compound; space group; system; functional; remark; result
gas-phase reaction [In(NCO)3]2 → 2 In(NCO)3; -; -; a collision-limit estimate on PBE0-D3(BJ); not checked against measurements; "common logarithm of an upper bound on the high-pressure-limit rate constant in s⁻¹ at 200 °C 0.2; common logarithm of an upper bound on the high-pressure-limit rate constant in s⁻¹ at 300 °C 3.4; common logarithm of an upper bound on the high-pressure-limit rate constant in s⁻¹ at 400 °C 5.7"
atomic oxygen adsorbed as a layer on Ru(10-11); -; 0.93 nm² cell; rev-vdW-DF2; "the surface itself rearranges; a forced packing, past saturation"; "φ (coverage 16.2 nm⁻²) 7.04 eV; q_Bader per adsorbate (average, 16.2 nm⁻²) -0.71 e"
gas-phase dissociation RhCp(CO)2⁺ → Rh(CO)2⁺ + Cp; -; -; ωB97M-V//ωB97X-D3(BJ); "not checked against measurements; a ground state's spin is unsure"; 0 K dissociation energy 4.11 eV
amorphous In-Ga-Zn oxide (In:Ga:Zn = 2:1:1); -; "In atom (bonded to 6 O; to 5 O without the defect; 3.72 Å from the defect) at an O vacancy (charge +2; the missing O was bonded to 1 In, 1 Ga and 1 Zn; nearest metals Ga at 2.1 Å, Zn at 2.1 Å, In at 2.3 Å, In at 3.7 Å and In at 3.8 Å)"; LAK on r2SCAN geometries; "such values missed their lab check, which had only other elements; a learned potential made the glass"; QCC C_Q for In-115 -233 MHz
the reaction MoO2(NH3)Br2* → MoO2(HBr)(NH2)Br* on Mo/N-terminated β-Mo2N(001); -; -; rev-vdW-DF2; this method puts whole depositions too far uphill; reaction energy with each species adsorbed separately 1.36 eV
gas-phase dissociative ionization e⁻ + Ti(OMe)4(OH2) → Ti(OMe)4⁺ + H2O + 2 e⁻; -; -; PBE0-D3(BJ)//ωB97X-D3(BJ); not checked against measurements; thermochemical reaction threshold ΔE(0 K) 8.97 eV
Σ5 (740)/(810)[001] asymmetric tilt grain boundary in fcc Al; -; -; r2SCAN + Landauer transport; this method missed its lab check; "Sharvin-corrected specific resistance 0.394 fΩ m²; ⟨R⟩ for electrons impinging from the (740) grain 34.6 %; ⟨R⟩ for electrons impinging from the (810) grain 37.4 %; area-normalized Landauer conductance 0.9139 ×10¹⁵ S/m²"
Gd substituting for Hf at a (011)-oriented head-to-tail 90° domain wall in ferroelectric orthorhombic HfO2 (Pca21); -; a twin that exchanges b and c, by the operation (a,c,b), charge -1, defect at (0, 0, 0) of the non-polar parent's cell, one defect per 74 Å² of wall; r2SCAN on r2SCAN+rVV10 geometries; "not checked against measurements; the periodic cell distorts the wall's potential step; uncorrected for its images' field, which can attract the wall"; magnitude of the defect energy difference between the two domains 0.000 eV
the reaction CH2NH* → CH2* + NH* on Al/Co-terminated CoAl(110); -; -; optB88-vdW//rev-vdW-DF2; the same calculation in rev-vdW-DF2 missed its lab check; "activation barrier relative to the adsorbed reactant 1.07 eV; apparent activation energy relative to the gas-phase reactant -0.80 eV"
Si(100)-(2×1), with one H on each dimer atom; -; reaction Si2H6 → SiH2(SiH3)* + H* (opening one of the surface's Si-Si bonds), 1.18 nm² cell, gas at 10 Pa; transition-state theory on ωB97M-V//r2SCAN+rVV10; "r2SCAN+rVV10 missed its lab check on sticking probabilities; with estimated vibrations"; base-10 logarithm of the unimolecular rate constant from the adsorbed state in s⁻¹ at 250 °C -10.2
reaction Co(CH2CHCH2)* → Co* + CH2CHCH2* on Co/Si-terminated CoSi(100) precovered with 8.5 SiCl per nm²; -; 1.17 nm² cell; harmonic transition-state theory on optB88-vdW//rev-vdW-DF2; "the same calculation in rev-vdW-DF2 missed its lab check on clean surfaces' barriers; the search may have missed a lower arrangement of the layer; a lower path may have been missed; no saddle, and the path may rise further"; "log10 of the forward rate coefficient in s⁻¹ at 200 °C 9.2; log10 of the forward rate coefficient in s⁻¹ at 300 °C 10.0; log10 of the forward rate coefficient in s⁻¹ at 400 °C 10.5"
zinc-blende boron arsenide; -; C substituting for B, charge +1, no free-carrier scattering, 1e20 defects/cm³, 300 K, relaxation-time approximation; r2SCAN + T-matrix and Boltzmann transport; this method missed its lab check on dopants that give free carriers; "upper cutoff frequency for 50% of the cumulative phonon thermal conductivity 5.2 THz; phonon MFP at 50% thermal conductivity accumulation 500 nm"
slab model of the orthorhombic Pca21 Hf0.5Zr0.5O2 (001) surface (free-standing, 6 cation layers); -; polar axis c, Hf and Zr in alternate planes, 1×2 cell, with 2 × (OH⁻ added on the positive face and H⁺ added on the negative face) per 53 Å² cell; r2SCAN+rVV10; "the same calculation in HSE06 missed its lab check; sensitive to the arrangement of H; the k-mesh can miss a band edge"; "ionisation potential from the bulk valence band maximum at the positively polarised face 6.79 eV; IP (bulk VBM, P⁻ surface) 5.82 eV"
Pca2₁ Hf0.5Zr0.5O2 with 6.25% Sr on cation sites, compensated by vacancies on 3.12% of O sites; -; (001) film at -2% biaxial strain, one quasi-random Hf15Zr15Sr2O62 cell, single domain, axis 1 the long one and 3 along the polarization as counted from fluorite; LDA; not checked against measurements; "elastic constant C44 88 GPa; elastic constant C55 87 GPa; elastic constant C66 118 GPa"
reaction Rh(acac)(cod)* → Rh(CH3C(O)CHC(CH2)O)(cod)* + H* on Rh(111) precovered with 5.7 NH per nm²; -; 1.57 nm² cell, acac: acetylacetonate, cod: 1,5-cyclooctadiene; harmonic transition-state theory on r2SCAN+rVV10//rev-vdW-DF2; "the same calculation in rev-vdW-DF2 missed its lab check on clean surfaces' barriers; any barrier to entering the layer is left out; the slab's lower magnetic state isn't used; may be too fast, as any rise to the separated fragments isn't counted"; log10(reaction probability per collision from the gas) at 300 °C, site blocking by the layer ignored -0.7
third transition state in the aqueous cleavage of the Si-H bond of SiF3-H by F⁻; -; "3 further explicit waters, etchant at 1 mol/L, associative path; at this point: Si-H breaks and 3 H transfers"; ωB97M-V/SMD//B3LYP-D4; -; "Wiberg bond index of the Si–H bond to the leaving group 0.41; q_IAO(central Si) 1.89 e; leaving-hydrogen IAO charge -0.29 e"
gaseous GeH2Ph; -; name: dihydrido(phenyl)germanium; ωB97X-D3(BJ); -; zero-point vibrational energy 2.882 eV
gaseous NiCl2(C2H4); -; name: dichloro(ethylene)nickel; binary-encounter-Bethe (BEB) theory on Hartree-Fock orbitals with an ωB97M-V threshold; "not checked against measurements; Hartree-Fock's electronic state may differ from DFT's"; "ionization rate constant K_iz for Maxwellian electrons at T_e = 2 eV 2.3e-16 m³/s; ionization rate constant K_iz for Maxwellian electrons at T_e = 3 eV 2.3e-15 m³/s; ionization rate constant K_iz for Maxwellian electrons at T_e = 5 eV 1.6e-14 m³/s; ionization rate constant K_iz for Maxwellian electrons at T_e = 10 eV 9e-14 m³/s"
amorphous In-Ga-Zn oxide (In:Ga:Zn = 4:1:1); -; O atom (bonded to 4 In at 2.14 to 2.34 Å), defect-free, quenched sample 4; r2SCAN; "such values missed their lab check; a learned potential made the glass"; "¹⁷O quadrupole coupling C_Q (eQV_zz/h) -2.51 MHz; asymmetry parameter of the nuclear quadrupole interaction 0.81"
a single Rh adatom on TiN(111), with a full layer of O in the places of the next N, and H on one O in three; -; unreacted with the surface; RPBE; "the same calculation in r2SCAN+rVV10 missed its lab check; rests on an intact structure that is metastable against reacting with the surface; an idealized termination"; adatom adsorption energy vs. free atom, sign chosen so that positive means bound 1.11 eV
MoO2I adsorbed on Si-terminated hexagonal MoSi2(10-11); -; -; optB88-vdW//rev-vdW-DF2; the same calculation in rev-vdW-DF2 missed its lab check on binding energies; "harmonic Gibbs free energy of adsorption at 10 Pa and 200 °C -3.39 eV; harmonic Gibbs free energy of adsorption at 10 Pa and 300 °C -3.08 eV; harmonic Gibbs free energy of adsorption at 10 Pa and 400 °C -2.78 eV"
gas-phase reaction Hf(NMe2)(OMe)3 → HfH(OMe)3 + MeN=CH2; -; -; transition-state theory on ωB97M-V//PBE0-D3(BJ); "not checked against measurements; the saddle lies below the separated products"; "decadic logarithm of k∞ in s⁻¹ at a temperature of 200 °C -7.3; decadic logarithm of k∞ in s⁻¹ at a temperature of 300 °C -3.9; decadic logarithm of k∞ in s⁻¹ at a temperature of 400 °C -1.4"
exchange reaction InF3(g) + Al(CH3)3(g) → In(CH3)F2(g) + Al(CH3)2F(g); -; -; CCSD(T)//ωB97X-D3(BJ); not checked against measurements; reaction enthalpy ΔH_r (298 K) -172.1 kJ mol⁻¹
CHNH2* → CHNH* + H* on the Si-terminated tetragonal WSi2(112) surface; -; -; harmonic transition-state theory on optB88-vdW//rev-vdW-DF2; "the same calculation in rev-vdW-DF2 missed its lab check on barriers; the surface itself rearranges"; "log10 of the forward rate coefficient in s⁻¹ at 200 °C 5.7; log10 of the forward rate coefficient in s⁻¹ at 300 °C 7.1; log10 of the forward rate coefficient in s⁻¹ at 400 °C 8.1"
interstitial O in amorphous In-Ga-Zn oxide (In:Ga:Zn = 1:3:6); -; at a site where it rests at charge 0 as a peroxide ion, with O bonded to Ga at 1.93 Å, Ga at 1.95 Å, and O bonded to Zn at 1.97 Å, Zn at 2.05 Å; DD-PBE0; "a learned potential made the glass; not checked against measurements, and a related check on crystals missed; one site in one model"; "(2-/0) thermodynamic transition level below the conduction band edge 1.68 eV; (2-/0) thermodynamic transition level above the valence band edge 2.26 eV"
AlCu3; Pmmn, No. 59; Al vacancy, with the a axis shorter than b; PBEsol + dilute-defect thermodynamics; not checked against measurements; effective E_f of the defect in stoichiometric material at low T 1.67 eV
gas-phase dissociation PdMe → Pd + CH3; -; -; r2SCAN-D4//ωB97X-D3(BJ); not checked against measurements; bond strength (BDE, 0 K) 2.10 eV
fluorinated β-Ga2O3 (010) surface with an F coverage of 11.6 nm⁻²; -; reaction Ga* + CO(g) → Ga(CO)* at a top Ga atom (originally bonded to 3 F and 2 O), 1.37 nm² cell; r2SCAN+rVV10; "not checked against measurements; the surface is metastable, as it has a lower form"; energy change on ligand uptake -0.84 eV
pristine tetragonal SrTiO3(001) with TiO2 termination; -; etch step CF3I(g) → CF3 (on 1 O and 1 Ti) + I (on 1 Ti) (CF3I breaking its C-I bond), 1.21 nm² cell; RPBE//r2SCAN+rVV10; not checked against measurements; "forward activation barrier starting from the adsorbed reactant 2.14 eV; transition-state energy relative to the separated reactants 2.38 eV; activation barrier in the reverse direction 3.83 eV; overall barrier (largest rise from any state to a later one) 2.38 eV"
interstitial H near the interface of amorphous Al2O3 on β-Ga2O3(-201); -; 0.0 Å into the β-Ga2O3 from interface 2, bonded to 1 O at charge +1, bonded to 1 Ga at charge -1; HSE06; "one site in one model; one charge is only metastable; the H stays a proton, with its electrons on the stack's own atoms; this method missed its lab check"; "E(+1/0) − E_V(β-Ga2O3) 5.13 eV; transition level below conduction band of β-Ga2O3 (+1/0) -0.94 eV; E(+1/0) − E_V, with E_V of amorphous Al2O3 4.42 eV; depth of the (+1/0) defect level below the conduction band edge of amorphous Al2O3 1.02 eV"
gaseous In(C5Me5)Me⁺; -; singlet, cation of: methyl(pentamethylcyclopentadienyl)indium; ωB97X-D3(BJ); -; zero-point vibrational energy 7.077 eV
polar orthorhombic (Pca21) ZrO2 with Y on 6.25% of the cation sites, Ga on 6.25% of the cation sites and compensating vacancies on 3.12% of the O sites; -; stress-free, one quasi-random Zr28Y2Ga2O62 cell, single domain, axis 1 the long one and 3 along the polarization as counted from fluorite; r2SCAN; "not checked against measurements; the polar phase is strongly distorted; functionals disagree widely"; piezoelectric constant e33 -1.71 C m⁻²